β-Si3N4, complex of a substitutional magnesium impurity at the silicon site and a substitutional carbon impurity at the nitrogen site, charge 0, spin 1/2, on the N site with 3 Si at a mean 1.73 Å, about C1 symmetry, nucleus: Si with 4 N at 1.63 to 1.99 Å, 2.9 Å from the atom with the most spin / HSE (remark: the isotropic part lacks core polarization) / principal ²⁹Si hyperfine value (smallest in size) -26.1 MHz / principal ²⁹Si hyperfine value (middle in size) -27.0 MHz / principal ²⁹Si hyperfine value (largest in size) -38.7 MHz
diamond cubic Si, complex of a zinc substitutional and a platinum substitutional, charge -1, spin 1/2, about Cs symmetry, nucleus: Si with 1 Pt at 2.34 Å and 3 Si at 2.35 to 2.36 Å, 2.34 Å from the atom with the most spin / HSE (remark: sensitive to the k-mesh; rough, as it's sensitive to the k-mesh; the isotropic part lacks core polarization) / principal ²⁹Si hyperfine value (smallest in size) -78.7 MHz / principal ²⁹Si hyperfine value (middle in size) -79.9 MHz / principal ²⁹Si hyperfine value (largest in size) -145 MHz
sinoite (Si2N2O), complex of a nitrogen-on-oxygen antisite defect and a substitutional fluorine impurity at the oxygen site, charge +1, spin 1/2, about Cs symmetry, nucleus: Si with 1 O at 1.62 Å and 3 N at 1.71 to 1.74 Å, 4.18 Å from the atom with the most spin, mean of 2 alike / HSE (remark: the isotropic part lacks core polarization) / principal ²⁹Si hyperfine value (smallest in size) -2.81 MHz / principal ²⁹Si hyperfine value (middle in size) -2.99 MHz / principal ²⁹Si hyperfine value (largest in size) -4.50 MHz
4H-SiC, complex of a substitutional titanium impurity at the silicon site and a substitutional phosphorus impurity at the silicon site, 4H polytype, charge 0, spin 1/2, on the quasi-cubic site of Si and the quasi-cubic site of Si, about C1 symmetry, nucleus: Si with 4 C at 1.87 to 1.90 Å, 3.03 Å from the atom with the most spin / HSE (remark: the isotropic part lacks core polarization) / principal ²⁹Si hyperfine value (smallest in size) -21.4 MHz / principal ²⁹Si hyperfine value (middle in size) -22.0 MHz / principal ²⁹Si hyperfine value (largest in size) -23.9 MHz
baddeleyite-type HfO2, complex of a substitutional silicon impurity at the hafnium site and a substitutional niobium impurity at the hafnium site, charge -1, spin 1, about C1 symmetry, nucleus: Si with 5 O at 1.69 to 1.86 Å, part of the defect, 3.26 Å from the atom with the most spin / HSE (remark: the isotropic part lacks core polarization) / principal ²⁹Si hyperfine value (smallest in size) -42.8 MHz / principal ²⁹Si hyperfine value (middle in size) -43.3 MHz / principal ²⁹Si hyperfine value (largest in size) -46.4 MHz
zinc-blende Si0.5Ge0.5, substitutional platinum impurity at the silicon site, an ordered alloy, charge +1, spin 1/2, about C3v symmetry, nucleus: Si with 4 Ge at 2.40 Å, 7.8 Å from the atom with the most spin, mean of 3 alike / HSE (remark: sensitive to the k-mesh; the isotropic part lacks core polarization) / principal ²⁹Si hyperfine value (smallest in size) -3.88 MHz / principal ²⁹Si hyperfine value (middle in size) -4.06 MHz / principal ²⁹Si hyperfine value (largest in size) -8.79 MHz
α-quartz SiO2 (P3221), As on Si's site next to Zr on Si's site, charge 0, spin 1/2, about C1 symmetry, nucleus: Si with 4 O at 1.61 to 1.63 Å, 3.11 Å from the atom with the most spin / HSE (remark: this charge is never the stable one; the isotropic part lacks core polarization) / principal ²⁹Si hyperfine value (smallest in size) -13.6 MHz / principal ²⁹Si hyperfine value (middle in size) -13.8 MHz / principal ²⁹Si hyperfine value (largest in size) -22.0 MHz
hafnon (HfSiO4), complex of a hydrogen interstitial and a substitutional fluorine impurity at the oxygen site, charge -1, spin 1/2, about C1 symmetry, nucleus: Si with 4 O at 1.62 to 1.63 Å, 2.98 Å from the atom with the most spin / HSE (remark: this charge is never the stable one; the isotropic part lacks core polarization) / principal ²⁹Si hyperfine value (smallest in size) -8.08 MHz / principal ²⁹Si hyperfine value (middle in size) -8.26 MHz / principal ²⁹Si hyperfine value (largest in size) -9.24 MHz